Simulation summary

tetragonal MgCu$_{2}$Zn$_{4}$ in I4/mmm, tetragonal by HSE06 → density of electronic states g(E) within roughly 0.2 eV on either side of the Fermi level 0.276 states/eV per atom
RhAg2 in I4/mmm by r2SCAN → crystal density 10.99 g cm⁻³, mean nearest-neighbour (NN) spacing 2.756 Å, unit cell dimension a 2.756 Å, cell parameter along the c axis 12.68 Å, mean Ag-site bond distance (CN = 12) 2.845 Å